DFT results

According to r2SCAN+D4, the (1 0 1) Rb₂TeO₂F₄ surface (space group I4/m) (10.2 Å thick film) has an ionisation energy of 6.63 eV.
According to HISS, Hg substituting for Ga in SrPtGa (space group P63/mmc) (1 in 8) has an average DOS within approximately ±0.4 eV of the Fermi level of 0.450 states/eV per atom.
At the HSE06 level, P-site As in Cu₃PS₄ (copper thiophosphate) (space group I4̄2m) (substituted fraction x = 1/4) shows a computed max. energy gap near E_F of 1.452 eV and a computed HOMO-LUMO gap of 1.452 eV.
At the r²SCAN level, the (1 0 0) CaCuPtGe₂ surface (space group I4̄m2) (6.3 Å thick film) shows a surface energy per unit area of 1.08 J/m^2.